First-principles data

SevenNet-l3i5 (machine-learned potential) run on CsAgC₂ (space group P4/mmm, #123) finished: lowest optical phonon at the zone centre (negative if imaginary) = 56.42 cm⁻¹